## Mg3BaGe2 (space group C2/m, monoclinic)
r2SCAN results
volumetric mass density: 3.96 g/cc
E_compound − E_competing phases: 46 meV/atom
atomization energy per atom: 2.95 eV/atom
total density of states (TDOS) at EF: 0.14 per eV per atom

## CrGe2 (space group I4/mmm, tetragonal)
PBEsol results
volumetric mass density: 8.11 g/cc
E_compound − E_competing phases: 42 meV/atom
total density of states (TDOS) at EF: 0.16 per eV per atom

## RbInO2 (space group R-3m)
r2SCAN results
volumetric mass density: 6.22 g/cc
E_compound − E_competing phases: -53 meV/atom
atomization energy per atom: 3.94 eV/atom

## InGa2N3 (space group Cmc21)
r2SCAN results
volumetric mass density: 6.50 g/cc
E_compound − E_competing phases: 12 meV/atom
atomization energy per atom: 4.20 eV/atom

## Y3HfN4 (space group Cmmm)
r2SCAN results
volumetric mass density: 7.60 g/cc
E_compound − E_competing phases: 10 meV/atom
atomization energy per atom: 6.70 eV/atom
total density of states (TDOS) at EF: 0.14 per eV per atom

## HfCs2Te3O12 (space group R-3m, rhombohedral)
r2SCAN results
volumetric mass density: 6.13 g/cc
E_compound − E_competing phases: -105 meV/atom
atomization energy per atom: 4.50 eV/atom

## SnAg7 (space group Fm-3m, cubic)
r2SCAN results
volumetric mass density: 10.09 g/cc
E_compound − E_competing phases: 12 meV/atom
atomization energy per atom: 2.91 eV/atom
total density of states (TDOS) at EF: 0.21 per eV per atom

## Pt3Al (space group Pm-3m)
r2SCAN results
volumetric mass density: 17.28 g/cc
E_compound − E_competing phases: 17 meV/atom
atomization energy per atom: 5.88 eV/atom
total density of states (TDOS) at EF: 0.69 per eV per atom
measured: Pt3Al (phase not stated): density 17.453 g/cm³ (X-ray)

## ZrTl2O3 (space group Pnma, orthorhombic)
r2SCAN results
volumetric mass density: 8.45 g/cc
atomization energy per atom: 5.26 eV/atom

## tsumoite (bismuth monotelluride)
LDA results
volumetric mass density: 8.53 g/cc
E_compound − E_competing phases: 0 meV/atom
total density of states (TDOS) at EF: 0.02 per eV per atom
measured: density 8.16 g/cm³ (tsumoite, measured specific gravity)

## PdNi2Si (space group Cmcm, orthorhombic)
r2SCAN results
volumetric mass density: 8.67 g/cc
E_compound − E_competing phases: 44 meV/atom
atomization energy per atom: 4.97 eV/atom
total density of states (TDOS) at EF: 0.51 per eV per atom

## PrFe4B4 (space group P42/n)
r2SCAN results
volumetric mass density: 6.86 g/cc
E_compound − E_competing phases: 53 meV/atom
total density of states (TDOS) at EF: 0.43 per eV per atom

## calcite CaCO3 (space group R-3c)
r²SCAN+rVV10 results
volumetric mass density: 2.75 g/cc
E_compound − E_competing phases: 9 meV/atom
atomization energy per atom: 6.17 eV/atom
measured: density 2.712 g/cm³ (calcite, 298 K), cohesive energy 2850 kJ/mol (standard enthalpy of atomisation)

## B2 CoTi (space group Pm-3m, cubic)
r2SCAN results
volumetric mass density: 6.65 g/cc
E_compound − E_competing phases: -78 meV/atom
atomization energy per atom: 5.11 eV/atom
total density of states (TDOS) at EF: 0.58 per eV per atom

## BaSrPb6 (space group R3m)
r2SCAN results
volumetric mass density: 9.15 g/cc
E_compound − E_competing phases: 11 meV/atom
atomization energy per atom: 3.06 eV/atom
total density of states (TDOS) at EF: 0.21 per eV per atom

## Nb2TiC2 (space group R-3m, rhombohedral)
r2SCAN results
volumetric mass density: 6.83 g/cc
E_compound − E_competing phases: -14 meV/atom
atomization energy per atom: 7.32 eV/atom
total density of states (TDOS) at EF: 0.23 per eV per atom